DFT results

HfWN2 (hafnium tungsten nitride) (P-6m2), +2.4% uniaxial strain along [0001] | LDA (VWN) | DOS within ~0.2 eV of EF: 0.140 states/eV per atom
PbSn (P2/c) | DFT-PBE | DOS within ~0.2 eV of EF: 0.641 states/eV per atom | mean carrier speed at the Fermi energy: 8.747 10⁵ m/s
FePtPd6 intermetallic (P4/mmm), on the lattice of FePtNi6 | DFT (LDA) | DOS within ~0.2 eV of EF: 1.050 states/eV per atom | spin polarization P close to the Fermi level: -5.76 % | highest spin magnetic moment among all atomic sites: 2.591 Bohr magnetons
ordered Ga0.5Al0.5 (R-3m), -1% biaxial strain in the (0001) plane | LDA+SOC | DOS within ~0.2 eV of EF: 0.406 states/eV per atom | mean carrier speed at the Fermi energy: 13.77 10⁵ m/s
CaLa2BiO6 (R-3) | DFT-PBEsol | DOS within ~0.2 eV of EF: 0.495 states/eV per atom
LuNi5 (P6/mmm) | DFT-PBE | DOS within ~0.2 eV of EF: 0.982 states/eV per atom | spin polarization P close to the Fermi level: -39.87 % | highest spin magnetic moment among all atomic sites: 0.421 Bohr magnetons
Ag3Sb (P-6m2), +2% biaxial strain in the (0001) plane, other dimensions held | DFT-PBE (remark: doubtful) | DOS within ~0.2 eV of EF: 0.362 states/eV per atom | mean carrier speed at the Fermi energy: 9.435 10⁵ m/s
AgInSe2 (silver indium selenide) (I4/mcm) | DFT-PBEsol | DOS within ~0.2 eV of EF: 0.029 states/eV per atom
HfCrFe2 intermetallic (P4/mmm), -3.6% uniaxial strain along [001] | DFT-PBEsol | DOS within ~0.2 eV of EF: 1.241 states/eV per atom | mean carrier speed at the Fermi energy: 1.854 10⁵ m/s | strain energy Es: 12.23 meV atom⁻¹ | uniaxial stress σ (positive in tension): -7.966 GPa
InBiOTe (P4/nmm), on the lattice of AgBiOTe | optB88-vdW | DOS within ~0.2 eV of EF: 0.422 states/eV per atom
CuTaSe3 (copper tantalum selenide) (Amm2) | DFT-PBEsol | DOS within ~0.2 eV of EF: 0.491 states/eV per atom
PtIrGeSi (Pm), -3% biaxial strain in the (001) plane | DFT-PBE | DOS within ~0.2 eV of EF: 0.155 states/eV per atom | strain energy Es: 28.89 meV atom⁻¹ | mean biaxial stress (tension positive): -10.10 GPa
ordered Al0.5InGa0.5AsBi (Pmm2), on the lattice of AlIn2GaAs2Sb2 | DFT-r2SCAN (remark: doubtful) | DOS within ~0.2 eV of EF: 0.009 states/eV per atom
CePd2Ge2 (cerium palladium germanide) (I4/mmm), at 8 GPa | revTPSS | DOS within ~0.2 eV of EF: 1.171 states/eV per atom
ordered CrP0.5As0.5 (P-6m2), at 1.5 GPa | optB88-vdW | DOS within ~0.2 eV of EF: 0.631 states/eV per atom | spin polarization P close to the Fermi level: 24.50 % | highest spin magnetic moment among all atomic sites: 2.190 Bohr magnetons
GaBSb2 (P3m1) | DFT-r2SCAN | DOS within ~0.2 eV of EF: 0.073 states/eV per atom | GH: 46.66 GPa | Hill-averaged Young's modulus: 114.4 GPa | elastic modulus C11: 128.9 GPa | elastic modulus C12: 39.51 GPa | elastic modulus C13: 27.98 GPa